{"formula": "hafnium tantalum platinum sulfide HfTa2Pt2S10", "sg": "C2/m, #12", "xc": "r2SCAN+D3(BJ)", "min. Ta–1NN distance [Å]": 2.408, "maximum first-shell bond length around tantalum [Å]": 2.528}
{"formula": "strontium magnesium zinc silicide SrMgZnSi2", "sg": "I-4, #82", "xc": "DFT (r2SCAN)", "density ρ [g/cm³]": 3.752, "mean distance to the closest neighbouring atom [Å]": 2.673, "lattice parameter a [Å]": 6.244, "lattice parameter c [Å]": 21.20}